Computed values

| formula | space group | system | theory | result |
|---|---|---|---|---|
| ReMo3S4Se4 | P3m1, No. 156 | at a pressure of 1 GPa | PBE+D3(BJ) | lattice constant a 3.186 Å; lattice constant c 24.47 Å; density 7.088 g/cm³; mean distance to the nearest neighbour 2.447 Å; shortest distance from Mo to its first shell of neighbours 2.398 Å; longest distance from Mo to its first shell of neighbours 2.516 Å |
| AgAuSn | I4mm | - | MACE-MPA-0 (machine-learned potential) | shear modulus (Hill average) 11.05 GPa; Young's modulus (Hill average) 31.53 GPa; elastic constant C11 75.05 GPa; elastic constant C12 69.13 GPa; elastic constant C13 61.56 GPa; elastic constant C33 124.7 GPa |
| LuSiGeNbO8 | I-4m2, No. 119 | - | r2SCAN | volume 11.3 Å³/atom |
| Sn5Si7 | P3m1 | on the lattice of Ge5Si7 | TPSS | density of states within about 0.4 eV of the Fermi level 0.094 states/eV per atom |
| ordered IrSi0.25Ge0.75 | Pm, No. 6 | - | PET-OMat-S (machine-learned potential) | formation energy -0.41 eV/atom |
| ZrSiC2 | P3m1, No. 156 | ordering with P3m1 symmetry, 25% of pairs unlike | PET-OMat-S+D3(BJ) (machine-learned potential) | energy relative to the P63mc order -93.73 meV/atom |
| GeSe | - | atomically thin sheet, in-plane εxx = εyy = -1.5% | PBE | electron affinity 3.60 eV |
| IrRu | R-3m, No. 166 | - | PBEsol | lattice constant a 2.687 Å; lattice constant c 26.33 Å; density 17.75 g/cm³; mean distance to the nearest neighbour 2.662 Å |